Simulation summary

formula  space group  system  functional  remark  result
2H-MoS2  #194  C–Re defect pair (C_S–Re_Mo), 2H polytype, at the measured lattice, charge 0, Cs symmetry, local vibrational mode: the 2nd highest of 3  DFT-r2SCAN  -  harmonic vibrational wavenumber 600 cm-1; harmonic vibrational wavenumber after ¹²C → ¹³C isotopic substitution of the defect's C 578 cm-1
CH3Br on the Mo/Si-terminated (110) surface of tetragonal MoSi2  -  -  optB88-vdW//rev-vdW-DF2  the same calculation in rev-vdW-DF2 missed its lab check on binding energies  harmonic ΔG_ads at 200 °C, 10 Pa 0.26 eV; harmonic ΔG_ads at 300 °C, 10 Pa 0.48 eV; harmonic ΔG_ads at 400 °C, 10 Pa 0.70 eV
amorphous indium gallium zinc oxide with an atomic ratio of In:Ga:Zn = 1:3:6  -  O atom (bonded to 1 In and 2 Ga; 3.25 Å from the defect) at an O vacancy (charge 0; the missing O was bonded to 1 In, 1 Ga and 2 Zn; nearest metals Zn at 1.6 Å, Zn at 1.7 Å, In at 2.2 Å, Ga at 2.4 Å and Zn at 2.8 Å)  HSE06 on r2SCAN geometries  such values missed their lab check; a learned potential made the glass  C_Q(¹⁷O) 5.22 MHz
the gas-phase ligand exchange PtF6 + TiCl4 → PtClF5 + TiCl3F  -  -  ωB97X-D3(BJ)  -  ΔS_act at 298 K and 1 bar (triplet PES, separated reactants as reference) -143.3 J/(mol K); ZPE correction to ΔH‡ (triplet surface, relative to separated reactants) -0.2 kJ mol⁻¹
aqueous Si–Ge oxidation reaction between H2O2 and the Si(GeH3)(OH)2–GeH3 molecular cluster model of SiGe  -  stepwise oxidative pathway, 1 M etchant, 4 added explicit waters  PBE0-D3(BJ)/SMD//B3LYP-D4  this method missed its lab check; ωB97M-V's barriers for Ge and SiGe are far above those from measured etch rates  largest free energy barrier at 25 °C measured from the reactants or any preceding minimum 64.8 kJ mol⁻¹; log10 k (Eyring, per bond, k in s⁻¹, 25 °C, 1 M etchant) 1.4
gaseous C2HF  -  name: fluoroacetylene  G0W0@ωB97X-D3(BJ)//ωB97X-D3(BJ)  not checked against measurements  binding energy of the occupied level numbered 4 from the HOMO, degenerate sets counted once 21.4 eV; binding energy of the occupied level numbered 5 from the HOMO, degenerate sets counted once 25.2 eV; binding energy of the occupied level numbered 6 from the HOMO, degenerate sets counted once 40.3 eV
Hf/C co-substituted wurtzite Al0.67Sc0.33N (2.08% of cation sites Hf, 2.08% of anion sites C)  -  zero stress, one Al31Sc16HfCN47 SQS supercell, coherent switching path through the planar layered-hexagonal structure  HSE06 on r2SCAN+rVV10 geometries  -  computed band-gap energy (at the transition state) 2.44 eV
interstitial H near the GeO2/Ge(110) interface  -  2.4 Å into the Ge from interface 2, bonded to 2 Ge at charge +1, bonded to 1 Ge at charge -1  DFT-HSE06  one site in one model; one charge is only metastable; this method missed its lab check; includes rebonding  ε_vert(0→+1) − EV(Ge) 0.24 eV; Franck-Condon relaxation energy in charge state +1 after the vertical transition from 0 0.51 eV; 1D configuration coordinate offset ΔQ, charge states +1/0 4.9 amu^½ Å